A Ga atom (bonded to 4 O; 3.80 Å from the defect) at an O vacancy (charge 0; the missing O was bonded to 2 Ga and 1 Zn; nearest metals Ga at 1.4 Å, Ga at 1.7 Å, Zn at 2.1 Å, Ga at 3.5 Å and Ga at 3.8 Å) in amorphous Ga-Zn oxide (Ga:Zn = 2:1) was studied in HSE06 on r²SCAN geometries (remark: such values missed their lab check; a learned potential made the glass), where its ⁷¹Ga quadrupolar coupling constant C_Q equals -13.0 MHz.
Within DFT (r2SCAN), a Ga atom (bonded to 4 O; 3.87 Å from the defect) at an O vacancy holding one H (charge -1; as H on metal; the missing O was bonded to 3 Ga; nearest metals Ga at 1.7 Å, Ga at 1.8 Å, Ga at 2.2 Å, In at 3.2 Å and Ga at 3.4 Å) in amorphous In-Ga oxide (In:Ga = 1:5) (remark: such values missed their lab check; a learned potential made the glass; metals trap two of the electrons, and in HSE06 such forms are almost never as stable as charge +1) is found to have a ⁷¹Ga quadrupolar coupling constant C_Q of 20.3 MHz and an asymmetry parameter of the nuclear quadrupole interaction of 0.43.
A Ga atom (bonded to 5 O; 3.14 Å from the defect) at an O vacancy holding two H (charge 0; as two H on metals; the missing O was bonded to 3 Ga; nearest metals Ga at 1.6 Å, Ga at 2.0 Å, Ga at 2.1 Å, Ga at 3.0 Å and Ga at 3.6 Å) in Ga2O3 in the amorphous state was studied in HSE06 on r²SCAN geometries (remark: such values missed their lab check; a learned potential made the glass), where its ⁷¹Ga quadrupolar coupling constant C_Q equals 19.9 MHz.
Within DFT (r2SCAN), a Ga atom (bonded to 4 O; 2.47 Å from the defect) at interstitial H (charge -1; as a hydroxyl; nearest metals Ga at 2.5 Å, Zn at 2.5 Å, Ga at 2.6 Å, Ga at 2.7 Å and Ga at 2.9 Å) in amorphous Ga-Zn oxide (Ga:Zn = 5:1) (remark: such values missed their lab check; a learned potential made the glass; metals trap two of the electrons) is found to have a ⁷¹Ga quadrupolar coupling constant C_Q of -24.9 MHz and an asymmetry parameter of the nuclear quadrupole interaction of 0.38.
A Ga atom (with a share of the trapped electrons; neighbours O at 1.83, 1.98 and 2.03 Å; nearest metal In at 2.71 Å; 1.55 Å from the defect) at an O vacancy (charge 0; the missing O was bonded to 1 In and 2 Ga; nearest metals In at 1.2 Å, Ga at 1.6 Å, Ga at 3.2 Å, Ga at 3.3 Å and Ga at 3.4 Å) in amorphous In-Ga-Zn oxide (In:Ga:Zn = 1:4:1) was studied in HSE06 on r²SCAN geometries (remark: such values missed their lab check; a learned potential made the glass; includes a lasting rearrangement of the glass), where its ⁷¹Ga quadrupolar coupling constant C_Q equals -29.3 MHz and its asymmetry parameter of the nuclear quadrupole interaction equals 0.65.